{"compound": "NbAlCo", "space_group": "No. 194", "method": "r²SCAN", "mass per unit volume [g cm⁻³]": 7.021, "mean distance to the closest neighbouring atom [Å]": 2.535, "lattice parameter along the a axis [Å]": 4.302, "length of lattice vector c [Å]": 5.277, "avg. NN distance at the Al site (14 neighbors) [Å]": 2.788}
{"compound": "Hf2Zr4CoSn2", "space_group": "No. 38", "method": "GGA-PBEsol", "mass per unit volume [g cm⁻³]": 9.161, "mean distance to the closest neighbouring atom [Å]": 2.791, "lattice parameter along the a axis [Å]": 3.420, "unit-cell parameter b [Å]": 13.67, "length of lattice vector c [Å]": 7.898, "avg. NN distance at the Co site (6 neighbors) [Å]": 2.568}
{"compound": "dicobalt carbide", "space_group": "No. 60", "method": "r²SCAN", "mass per unit volume [g cm⁻³]": 8.119, "mean distance to the closest neighbouring atom [Å]": 1.868, "lattice parameter along the a axis [Å]": 4.301, "unit-cell parameter b [Å]": 5.208, "length of lattice vector c [Å]": 4.744, "avg. NN distance at the C site (6 neighbors) [Å]": 1.885, "experiment": "density 7.76 g/cm³"}
{"compound": "NbGeSi2O8", "space_group": "No. 6", "method": "r²SCAN", "mass per unit volume [g cm⁻³]": 5.318, "mean distance to the closest neighbouring atom [Å]": 1.828, "lattice parameter along the a axis [Å]": 4.415, "unit-cell parameter b [Å]": 2.775, "length of lattice vector c [Å]": 8.912, "angle β between the conventional lattice vectors a and c [°]": 90.81}
{"compound": "Ru13Sn3", "space_group": "Pm-3m", "method": "GGA-PBEsol", "mass per unit volume [g cm⁻³]": 11.77, "mean distance to the closest neighbouring atom [Å]": 2.655, "lattice parameter along the a axis [Å]": 6.177, "mean radius of the first coordination shell around the ruthenium site [Å]": 2.814}
{"compound": "Ni2CuTi5", "space_group": "Imm2", "method": "r²SCAN", "mass per unit volume [g cm⁻³]": 6.121, "mean distance to the closest neighbouring atom [Å]": 2.630, "lattice parameter along the a axis [Å]": 3.723, "unit-cell parameter b [Å]": 3.927, "length of lattice vector c [Å]": 15.60, "avg. NN distance at the Ti site (12 neighbors) [Å]": 2.737}
{"compound": "potassium", "space_group": "No. 229", "method": "GGA-PBEsol", "mass per unit volume [g cm⁻³]": 0.952, "experiment": "density 0.862 g/cm³ (at STP)"}
{"compound": "fcc Rn", "method": "HSE06+D3", "mass per unit volume [g cm⁻³]": 4.774}
{"compound": "CuAgAl2S2Te2", "space_group": "No. 5", "system": "P1-ordered, unlike-pair fraction 50%", "method": "r²SCAN", "mass per unit volume [g cm⁻³]": 4.726, "mean distance to the closest neighbouring atom [Å]": 2.420, "lattice parameter along the a axis [Å]": 8.275, "unit-cell parameter b [Å]": 11.15, "length of lattice vector c [Å]": 8.301, "angle β between the conventional lattice vectors a and c [°]": 90.70}
{"compound": "BiS2", "space_group": "C2/m", "method": "HSE06+D3", "mass per unit volume [g cm⁻³]": 5.482, "mean distance to the closest neighbouring atom [Å]": 2.389, "lattice parameter along the a axis [Å]": 12.13, "unit-cell parameter b [Å]": 4.070, "length of lattice vector c [Å]": 7.296, "angle β between the conventional lattice vectors a and c [°]": 113.3}
{"compound": "ZrPtS4", "space_group": "P-1", "method": "HSE06+D3", "mass per unit volume [g cm⁻³]": 5.344, "mean distance to the closest neighbouring atom [Å]": 2.417, "lattice parameter along the a axis [Å]": 8.516, "unit-cell parameter b [Å]": 8.624, "length of lattice vector c [Å]": 9.065}
{"compound": "La4MnPdN4", "space_group": "No. 65", "method": "r²SCAN", "mass per unit volume [g cm⁻³]": 7.130, "mean distance to the closest neighbouring atom [Å]": 2.190, "lattice parameter along the a axis [Å]": 5.316, "unit-cell parameter b [Å]": 12.76, "length of lattice vector c [Å]": 5.307, "avg. NN distance at the Mn site (2 neighbors) [Å]": 1.944}
{"compound": "V4TiSSe9", "space_group": "No. 156", "method": "rVV10", "mass per unit volume [g cm⁻³]": 5.278, "mean distance to the closest neighbouring atom [Å]": 2.513, "lattice parameter along the a axis [Å]": 3.435, "length of lattice vector c [Å]": 30.61, "avg. NN distance at the V site (6 neighbors) [Å]": 2.524}
{"compound": "In5GaAl2N4Sb4", "space_group": "No. 6", "method": "r²SCAN", "mass per unit volume [g cm⁻³]": 5.769, "mean distance to the closest neighbouring atom [Å]": 2.202, "lattice parameter along the a axis [Å]": 6.847, "unit-cell parameter b [Å]": 3.911, "length of lattice vector c [Å]": 13.52, "angle β between the conventional lattice vectors a and c [°]": 99.51}
{"compound": "Sc3InGa2Al4Sb10", "space_group": "No. 5", "method": "HSE", "mass per unit volume [g cm⁻³]": 4.493, "mean distance to the closest neighbouring atom [Å]": 2.721, "lattice parameter along the a axis [Å]": 6.254, "unit-cell parameter b [Å]": 32.40, "length of lattice vector c [Å]": 6.255, "angle β between the conventional lattice vectors a and c [°]": 90.02}
{"compound": "C2H6Cu", "space_group": "No. 14", "method": "r2SCAN+D3(BJ)", "mass per unit volume [g cm⁻³]": 2.252, "mean distance to the closest neighbouring atom [Å]": 1.189, "lattice parameter along the a axis [Å]": 6.216, "unit-cell parameter b [Å]": 6.208, "length of lattice vector c [Å]": 8.297, "angle β between the conventional lattice vectors a and c [°]": 120.4}
{"compound": "TiFeO3", "space_group": "No. 221", "method": "GGA-PBEsol", "remark": "doubtful", "mass per unit volume [g cm⁻³]": 5.295, "mean distance to the closest neighbouring atom [Å]": 1.962, "lattice parameter along the a axis [Å]": 3.623, "avg. NN distance at the Fe site (6 neighbors) [Å]": 1.812, "experiment": "TiFeO3 (rhombohedral, R-3): density 4.72 g/cm³ (298 K)"}
{"compound": "HfZrSn2As2", "space_group": "No. 119", "method": "r²SCAN", "mass per unit volume [g cm⁻³]": 8.425, "mean distance to the closest neighbouring atom [Å]": 2.787, "lattice parameter along the a axis [Å]": 7.823, "length of lattice vector c [Å]": 16.93}
{"compound": "LiBiS", "space_group": "P21/m", "method": "rev-vdW-DF2", "mass per unit volume [g cm⁻³]": 5.615, "mean distance to the closest neighbouring atom [Å]": 2.513, "lattice parameter along the a axis [Å]": 4.589, "unit-cell parameter b [Å]": 4.546, "length of lattice vector c [Å]": 7.031, "angle β between the conventional lattice vectors a and c [°]": 90.93}
{"compound": "ScTiO3", "space_group": "Pmn21", "method": "HSE", "mass per unit volume [g cm⁻³]": 4.812, "mean distance to the closest neighbouring atom [Å]": 2.051, "lattice parameter along the a axis [Å]": 2.924, "unit-cell parameter b [Å]": 5.827, "length of lattice vector c [Å]": 11.41, "mean radius of the first coordination shell around the titanium site [Å]": 2.165}
{"compound": "Cu6SnGe", "space_group": "No. 123", "method": "r²SCAN", "mass per unit volume [g cm⁻³]": 9.000, "mean distance to the closest neighbouring atom [Å]": 2.602, "lattice parameter along the a axis [Å]": 3.767, "length of lattice vector c [Å]": 7.444, "avg. NN distance at the Sn site (12 neighbors) [Å]": 2.699}
{"compound": "CsPbInBr5Cl", "space_group": "No. 1", "system": "1.5 GPa", "method": "GGA-PBEsol", "remark": "doubtful", "mass per unit volume [g cm⁻³]": 5.385, "shortest In–X distance (X in the first shell) [Å]": 2.557, "longest center-to-vertex distance in the In coordination polyhedron [Å]": 2.709, "ΔV/V [%]": -24.29}
{"compound": "ytterbium monoselenide", "space_group": "No. 221", "method": "GGA-PBEsol", "mass per unit volume [g cm⁻³]": 9.426, "mean distance to the closest neighbouring atom [Å]": 3.067, "lattice parameter along the a axis [Å]": 3.541, "avg. NN distance at the Yb site (8 neighbors) [Å]": 3.067}
{"compound": "Mg2ScTiIr2Zn2", "space_group": "No. 115", "method": "r²SCAN", "mass per unit volume [g cm⁻³]": 8.626, "mean distance to the closest neighbouring atom [Å]": 2.703, "lattice parameter along the a axis [Å]": 4.447, "length of lattice vector c [Å]": 6.393, "avg. NN distance at the Sc site (8 neighbors) [Å]": 2.802}